Calculated properties

Crystal & Symmetry & Theory & Reflectance (450 nm) [%] & Reflectance (550 nm) [%] & Reflectance (633 nm) [%] & Reflectance (650 nm) [%] \\
\hline
Ir$_3$TiLa$_2$Si$_4$ & #115 & DFT-r2SCAN & 46 & 46 & 49 & 51 \\
Ga$_8$Rh$_2$Co$_3$ & #65 & DFT-r2SCAN & 42 & 52 & 57 & 58 \\
ScRu2Ge2 & I4/mmm & DFT-r2SCAN & 43 & 43 & 47 & 47 \\
Pt$_6$PdMg & #123 & DFT-r2SCAN & 65 & 72 & 74 & 75 \\
Fe$_3$Ta$_7$B$_8$ & #191 & DFT-r2SCAN & 48 & 49 & 53 & 54 \\
CaMgGa2 & Pnma & DFT-r2SCAN & 54 & 50 & 52 & 52 \\
PdRhYLa & #38 & DFT-r2SCAN & 49 & 53 & 54 & 54 \\
ZrPa$_5$ & #12 & DFT-r2SCAN & 67 & 72 & 75 & 76 \\